Simulation summary

crystal  symmetry  case  functional  lattice contribution to the thermal conductivity along a within one grain of size 100 nm [W/m·K]  single-grain lattice thermal conductivity κl (b axis, 100 nm grain) [W/m·K]  intragranular κ_lat along the c axis (grain size 100 nm) [W/m·K]
B2MgMnO5  P-1, no. 2  absolute temperature 300 K  r2SCAN+U  4.9  3.8  3.1